Simulation summary

According to rev-vdW-DF2, OOH on Ir(111) in the presence of preadsorbed EtCp (1.9 ligands/nm²) (1.61 nm² surface supercell) (remark: an adsorbed state may be short-lived) has a Bader charge on the adsorbate (net) of -0.50 e, an adsorption-induced work function shift Δφ of 0.22 eV and a highest harmonic wavenumber of the adsorbate of 3085 cm^-1.
According to r2SCAN+rVV10, ClF3 on fluorinated bixbyite Y2O3(111) (3.1 bridging F/nm²) (molecular adsorbate, areal density 0.52 nm⁻²) (remark: at best metastable, as a reacted form is lower in r2SCAN+rVV10) has a Bader charge on the adsorbate (net, positive for electron loss) of -0.57 e and a vacuum level shift ΔE_vac due to adsorption of 0.70 eV.
According to r2SCAN+rVV10, SiH2(NEt2)2 adsorbed on bare TiN(111), ending in Ti (molecular adsorbate, areal density 0.68 nm⁻²) (remark: the slab's magnetism is unchecked; the slab's magnetism is probably much exaggerated; at best metastable, as a reacted form is lower in r2SCAN+rVV10) has a Bader charge on the adsorbate (net, positive for electron loss) of -1.34 e, a ΔWF on adsorption of -0.93 eV and a magnitude of the net Hirshfeld spin moment on the adsorbate of 0.42 μB.
At the rev-vdW-DF2 level, SiHI2 adsorbed on Si-terminated IrSi(011) (b < a < c) precovered with 5.1 F nm⁻² (1.57 nm² surface supercell) shows a Bader charge on the adsorbate (net) of 0.96 e, an adsorption-induced work function shift Δφ of -0.79 eV and a highest harmonic wavenumber of the adsorbate of 2155 cm^-1.